{"compound": "trigonal Si3C (11-20) surface", "space_group": "P3m1, No. 156", "system": "d_slab = 6.8 Å", "method": "DFT (PBE)", "surface energy γ [J/m^2]": 0.6}
{"compound": "rock-salt InN", "space_group": "Fm-3m", "system": "(110) surface, 11.5 Å film", "method": "DFT-LDA", "remark": "doubtful: it includes the strain energy of another functional's geometry", "surface energy γ [J/m^2]": 1.8}
{"compound": "2H-CuGaO2 (11-20) surface", "system": "d_slab = 7.4 Å", "method": "PBE+D3(BJ)", "remark": "doubtful: it includes the strain energy of another functional's geometry", "surface energy γ [J/m^2]": 1.3}
{"compound": "orthorhombic TiGeO4 (0 1 0) surface", "space_group": "Cmmm, No. 65", "system": "d_slab = 6.5 Å", "method": "r2SCAN meta-GGA", "surface energy γ [J/m^2]": 0.9}
{"compound": "monoclinic MgSiO3 (1 0 0) surface", "space_group": "C2/m, No. 12", "system": "d_slab = 5.2 Å", "method": "rigid-ion Morse (force field)", "surface energy γ [J/m^2]": 1.2}
{"compound": "rhombohedral InGaZnO4 (11-20) surface", "space_group": "R3m, No. 160", "system": "d_slab = 6.7 Å", "method": "r2SCAN meta-GGA", "surface energy γ [J/m^2]": 1.2}
{"compound": "IrPtSi2", "space_group": "P21/m", "system": "(010) surface, 5.4 Å film", "method": "SevenNet-l3i5 (machine-learned potential)", "surface energy γ [J/m^2]": 1.6}
{"compound": "wurtzite HgSe (11-20) surface", "space_group": "P6_3mc, No. 186", "system": "d_slab = 10.9 Å", "method": "DFT-LDA", "remark": "doubtful: it includes the strain energy of another functional's geometry", "surface energy γ [J/m^2]": 0.3}
{"compound": "α-AuTi3 (1 1 1) surface", "space_group": "Pm-3m, No. 221", "system": "d_slab = 9.3 Å", "method": "EAM (force field)", "surface energy γ [J/m^2]": 1.1}
{"compound": "NbFeSb", "space_group": "F-43m", "system": "(110) surface, 6.3 Å film", "method": "DFT (PBE)", "remark": "doubtful", "surface energy γ [J/m^2]": 1.9}
{"compound": "trigonal Ge3Si2C (11-20) surface", "space_group": "P3m1, No. 156", "system": "d_slab = 3.7 Å", "method": "PBE+D3(BJ)", "remark": "doubtful: it includes the strain energy of another functional's geometry", "surface energy γ [J/m^2]": 0.9}
{"compound": "tetragonal WSi2 (0 0 1) surface", "space_group": "I4/mmm, No. 139", "system": "d_slab = 11.7 Å", "method": "DFT (PBE)", "remark": "doubtful: it includes the strain energy of another functional's geometry", "surface energy γ [J/m^2]": 2.5}
{"compound": "hexagonal CoFe (11-20) surface", "space_group": "P-6m2, No. 187", "system": "d_slab = 7.3 Å", "method": "DFT (PBE)", "remark": "doubtful: it includes the strain energy of another functional's geometry", "surface energy γ [J/m^2]": 2.6}
{"compound": "Bi2O2S", "space_group": "I4/mmm", "system": "(100) surface, 3.8 Å film", "method": "DFT-LDA", "surface energy γ [J/m^2]": 0.5}
{"compound": "trigonal TiSiC2 (11-20) surface", "space_group": "P3m1, No. 156", "system": "d_slab = 4.9 Å", "method": "MACE-MPA-0+D3(BJ) (machine-learned potential)", "surface energy γ [J/m^2]": 2.5}
{"compound": "orthorhombic Pd4Co2Si3 (0 1 0) surface", "space_group": "Amm2, No. 38", "system": "d_slab = 10.3 Å", "method": "DFT (PBE)", "remark": "doubtful: it includes the strain energy of another functional's geometry", "surface energy γ [J/m^2]": 2.0}
{"compound": "L10 NiFe", "space_group": "P4/mmm", "system": "(110) surface, 8.7 Å film", "method": "r2SCAN meta-GGA", "remark": "doubtful: it includes the strain energy of another functional's geometry", "surface energy γ [J/m^2]": 2.5}
{"compound": "MoSi2-type FeAl2 (1 1 0) surface", "space_group": "I4/mmm, No. 139", "system": "d_slab = 4.2 Å", "method": "DFT (PBEsol)", "remark": "doubtful", "surface energy γ [J/m^2]": 2.1}
{"compound": "orthorhombic HfPdSi (0 0 1) surface", "space_group": "Pnma, No. 62", "system": "d_slab = 7.5 Å", "method": "PET-MAD-S 1.6 (machine-learned potential)", "surface energy γ [J/m^2]": 2.5}
{"compound": "tetragonal SrScSi4 (1 0 0) surface", "space_group": "I-4m2, No. 119", "system": "d_slab = 4.2 Å", "method": "r2SCAN meta-GGA", "surface energy γ [J/m^2]": 0.8}
{"compound": "CoGe2", "space_group": "P-3m1", "system": "(10-10) surface, 5.3 Å film", "method": "MACE-MPA-0 (machine-learned potential)", "surface energy γ [J/m^2]": 0.4}
{"compound": "CaZn3Se4", "space_group": "Amm2", "system": "(010) surface, 5.1 Å film", "method": "DFT (PBE)", "surface energy γ [J/m^2]": 1.0}
{"compound": "γ-TeO2 (0 0 1) surface", "system": "d_slab = 8.8 Å", "method": "PET-OMat-S (machine-learned potential)", "surface energy γ [J/m^2]": 0.4}
{"compound": "CrB-type ScSi (0 0 1) surface", "space_group": "Cmcm, No. 63", "system": "d_slab = 10.9 Å", "method": "PET-OMAD-S (machine-learned potential)", "surface energy γ [J/m^2]": 1.6}